Calculated properties

La3Mg3PdAu2 (P-62m) by r2SCAN meta-GGA → absorption cross section per particle volume (C_abs/V) for a small sphere immersed in water, 400 to 700 nm 27 μm²/μm³, absorption cross section per particle volume (C_abs/V) for a small sphere immersed in water, 700 to 1350 nm 5.5 μm²/μm³